DFT results

Task: estimate the r2SCAN meta-GGA result for tetragonal Rh2AgZn3(110) (P4/mmm) (8.6 Å film).
Answer: WF 4.66 eV

Q: What does r2SCAN meta-GGA give for orthorhombic Ca2Ir2Ni(100) (Immm) (10.8 Å film)?
A: The WF is 3.31 eV.

Q: What does HSE06 hybrid DFT give for a (001)-oriented film of Au3Ag4 (about 12 Å thick, with Hg for the outermost Ag)?
A: The WF is 4.38 eV.

Task: estimate the BLYP result for the (110) surface of Mg4Rh5Ge (P4/mmm) (8.6 Å film).
Answer: WF 3.71 eV

Task: estimate the r2SCAN-L result for the (100) surface of ZrNbNiSi2 (C2/m) (8.7 Å film).
Answer: WF 3.80 eV

Task: estimate the r2SCAN meta-GGA result for tetragonal Nb3Pd2(101) (I4/mmm) (11.0 Å film).
Answer: WF 4.24 eV

Q: What does DFT (PBEsol) give for trigonal In2AlN3(10-10) (P-3m1) (10.9 Å film)?
A: The WF is 5.02 eV.

Task: estimate the DFT (PBEsol) result for tetragonal Y3ScAg2(101) (P4/mmm) (17.0 Å film).
Answer: WF 3.44 eV

Q: What does HSE12s give for the (11-20) surface of CaNbB4 (P6/mmm) (6.2 Å film)?
A: The WF is 3.63 eV.

Task: estimate the DFT (PBEsol) result for a (001) film of Mg4PdBi (about 10 Å thick (on the ordered crystal's own axes), with Zn for the outermost Mg).
Answer: WF 3.92 eV

Q: What does r2SCAN meta-GGA give for the (110) surface of Sc8AgGa2 (C2/m) (8.9 Å film)?
A: The WF is 3.18 eV.

Task: estimate the vdW-DF3-opt2 result for hexagonal MgPd3Au3(0001) (P63/m) (9.3 Å film).
Answer: WF 5.28 eV

Q: What does r2SCAN+rVV10+SOC give for the (10-10) surface of Nb2PtGa3 (P63/mmc) (13.4 Å film)?
A: The WF is 4.18 eV.

Q: What does DFT (PBEsol) give for hexagonal SrRuGe3(11-20) (P63/mmc) (6.1 Å film)?
A: The WF is 4.23 eV.

Task: estimate the vdW-DF3-opt1 result for a (110)-oriented film of CaY2Ru (about 10 Å thick (on the ordered crystal's own axes), with Ba for the outermost Ca).
Answer: WF 2.84 eV

Q: What does r2SCAN+SOC give for the (010) surface of Ta2WMo2 (Fmm2) (9.1 Å film)?
A: The WF is 4.75 eV.

Task: estimate the DFT-LDA result for a nanosheet of monoclinic TaPt2S3Se3 (Cm) (1 layer) (remark: doubtful).
Answer: WF 4.89 eV

Q: What does r2SCAN+SOC give for rhombohedral Rh2Cu2Zn3(0001) (R-3m) (6.0 Å film)?
A: The WF is 4.55 eV.

Q: What does HSE12s give for monoclinic Nb2Te3(010) (P21/m) (7.2 Å film) (remark: doubtful: this k-mesh is coarse for a metal)?
A: The WF is 5.07 eV.

Task: estimate the HSEsol result for tetragonal Sc5Ag4In(110) (P4/mmm) (4.8 Å film).
Answer: WF 3.75 eV

Q: What does mBEEF give for the (110) surface of Ta2Ru3IrAl2 (P4mm) (10.8 Å film)?
A: The WF is 4.75 eV.

Q: What does HSE06 hybrid DFT give for the (100) surface of Au4Cu3 (I4/mmm) (7.3 Å film)?
A: The WF is 4.61 eV.

Task: estimate the vdW-DF2 result for monoclinic Y3FeAg(010) (P21/m) (3.8 Å film).
Answer: WF 2.34 eV

Task: estimate the N12 result for tetragonal YSc4Ir5(110) (P4/mmm) (9.1 Å film).
Answer: WF 3.67 eV

Task: estimate the MGGAC result for monoclinic Ru2Si(100) (C2/m) (19.4 Å film).
Answer: WF 4.12 eV

Q: What does r2SCAN meta-GGA give for the (100) surface of LaCoNiAs2 (I-4m2) (6.1 Å film) (remark: doubtful)?
A: The WF is 3.81 eV.

Task: estimate the r2SCAN meta-GGA result for a (110)-oriented film of Ir2CoGe4 (about 10 Å thick (on the ordered crystal's own axes), with Si for the outermost Ge).
Answer: WF 4.88 eV

Q: What does DFT (PBEsol) give for tetragonal CaPdAlSi2(100) (I-4m2) (4.1 Å film)?
A: The WF is 3.95 eV.

Task: estimate the DFT-LDA result for tetragonal indium bismuthide(100) (I4/m) (12.0 Å film).
Answer: WF 4.23 eV

Q: What does DFT (PBEsol) give for a (010) film of Ag2SnSe3 (about 13 Å thick ({110} on the underlying cubic axes), with S for the outermost Se)?
A: The WF is 5.10 eV.

Q: What does HSE06 hybrid DFT give for a (11-20)-oriented film of MoRuGe (about 8 Å thick (on the ordered crystal's own axes), with W for the outermost Ru)?
A: The WF is 4.71 eV.

Q: What does HISS give for the (10-10) surface of MgPdF6 (R-3) (5.8 Å film)?
A: The WF is 11.19 eV.